First-principles data

MgSc3Au2 (space group P4/mmm), neutral Sc vacancy (V_Sc) (13-fold site), 54-atom cell, from the pure elements by DFT-PBEsol -> formation energy 1.36 eV
CaMnF6 (space group Fm-3m), Na substitutional on Ca (Na_Ca), 1 in 4 by vdW-DF2 -> net spin moment of the cell 11 μB, largest spin moment on one atom 2.635 μB
Ti4TaCo3 (space group P4/mmm) by DFT-r2SCAN -> lattice constant a 2.995 Å, lattice constant c 12.50 Å, density 8.137 g/cm³, mean distance to the nearest neighbour 2.594 Å, mean distance from Ta to its 8 nearest neighbours 2.849 Å
WMoSe2Te2 (space group Cm), 2D form, 1 layer by optB88-vdW -> ionization potential 5.01 eV
MoRuRhCo (space group Pm) by DFT-PBEsol -> density of states within about 0.4 eV of the Fermi level 0.796 states/eV per atom
CsCl-type VRu, Si substitutional on vanadium (Si_V), 1 in 16 by DFT-r2SCAN -> density of states within about 0.4 eV of the Fermi level 1.331 states/eV per atom
Ti5RhCo4 (space group P4/mmm), (110) surface, 8.3 Å film by SevenNet-l3i5 (machine-learned potential) -> surface energy 1.39 J/m2
CsSnFBr2(010) surface (space group P2_1/m), 6.6 Å film by vdW-DF3-opt1 (remark: doubtful: the cells may differ in a second way, such as a distortion that only some of them made, so their differences needn't come from the stated change) -> ionization potential 5.94 eV
ScSe2 (space group P-1), sheet, 1 layer by HSE06+D3 (remark: doubtful) -> hole mass (harmonic mean over directions) 0.861 m_e
BaOsBiO6 (space group P312), neutral O self-interstitial (O_i), 27-atom cell by DFT-r2SCAN -> density of states within about 0.4 eV of the Fermi level 0.329 states/eV per atom, spin polarisation near the Fermi level 32.26 %, net spin moment of the cell 0.995 μB, largest spin moment on one atom 0.192 μB
KZnB3O6 (space group P-1), neutral Zn interstitial, 44-atom cell by r2SCAN+D4 -> computed widest gap near the Fermi level 2.825 eV, computed gap between filled and empty levels 2.825 eV
SrBiO3 (space group C2/c), Pb substitutional on Bi (Pb_Bi) (site 2 of 2), 1 in 8 by DFT-PBEsol -> computed widest gap near the Fermi level 0.295 eV, computed gap between filled and empty levels 0.000 eV
Ti4O5 (space group I4/m) by DFT (LDA) -> density of states within about 0.4 eV of the Fermi level 0.504 states/eV per atom
YScN2 (space group P2/m) by DFT-HSE06 -> computed widest gap near the Fermi level 0.992 eV, computed gap between filled and empty levels 0.992 eV
Mg4Pd3Au (space group R-3m) by DFT-HSE06 (remark: doubtful: it includes the strain energy of another functional's geometry) -> formation energy -0.79 eV/atom
Sn6PbGeSi4 (space group C222) by DFT-HSE06 (remark: doubtful: it includes the strain energy of another functional's geometry) -> formation energy 0.16 eV/atom